Calculated properties

We ran r2SCAN meta-GGA on tetragonal YPd₂Ag (space group #123) and found that its plasma frequency is 2.89 eV, its v_F,rms is 3.14 ×10⁵ m/s, its product of resistivity and mean free path is 29.2 ×10⁻¹⁶ Ω m², its minimum plasma frequency is 2.54 eV, its largest intraband plasma frequency is 3.05 eV and its ρλ along the most favorable axis is 27.2 ×10⁻¹⁶ Ω m².
When monoclinic HfZrTiNi₃PdAs₄ (space group #6) is calculated with r2SCAN meta-GGA, the plasma frequency is 0.87 eV, the v_F,rms is 1.84 ×10⁵ m/s, the product of resistivity and mean free path is 131 ×10⁻¹⁶ Ω m², the minimum plasma frequency is 0.53 eV, the largest intraband plasma frequency is 1.08 eV and the ρλ along the most favorable axis is 79.0 ×10⁻¹⁶ Ω m².
When monoclinic CaCoC₂ (space group #9) is calculated with r2SCAN meta-GGA, the plasma frequency is 0.44 eV, the v_F,rms is 1.32 ×10⁵ m/s, the product of resistivity and mean free path is 361 ×10⁻¹⁶ Ω m², the minimum plasma frequency is 0.37 eV, the largest intraband plasma frequency is 0.54 eV and the ρλ along the most favorable axis is 253 ×10⁻¹⁶ Ω m².
We ran r2SCAN meta-GGA on tetragonal Y₂NiAg (space group #123) and found that its plasma frequency is 5.45 eV, its v_F,rms is 5.56 ×10⁵ m/s, its product of resistivity and mean free path is 9.62 ×10⁻¹⁶ Ω m², its minimum plasma frequency is 5.43 eV, its largest intraband plasma frequency is 5.50 eV and its ρλ along the most favorable axis is 9.46 ×10⁻¹⁶ Ω m².